crystal	space group	case	theory	result	lab value
orthorhombic BaSi6N8	Imm2, no. 44	-	diffusion Monte Carlo on cohesion (with LDA's fixed nodes)	cohesive energy by diffusion Monte Carlo 5.93 eV per atom	-
ScGa	Cmcm	-	DFT-r2SCAN	density 4.78 g/cm³; energy above competing phases -35 meV/atom; cohesive energy 4.11 eV/atom; states at Fermi level 0.65 per eV per atom	-
hexagonal BaGa12O19	P63mc, no. 186	-	DFT-HSE06	calculated band gap 4.09 eV	-
hexagonal Mg19SiN10Te2	P63/mmc, no. 194	-	DFT-r2SCAN	volume 14.8 Å³/atom	-
cubic Sr3SnSe4	Pm-3m, no. 221	-	r2SCAN+rVV10	volume 29.6 Å³/atom	-
trigonal Cu2RhO2F	P-3m1, no. 164	-	DFT-r2SCAN	volume 11.6 Å³/atom	-
cubic Mg3N2	Pn-3m, no. 224	nonmagnetic calculation	DFT-r2SCAN	energy of formation -0.49 eV/atom	Mg3N2 (Ia-3): formation enthalpy = -110.24 kcal/mol (298.15 K)
monoclinic NiSiB2O6	C2/c, no. 15	-	r2SCAN+U	shear modulus 137 GPa; Young's modulus 340 GPa	-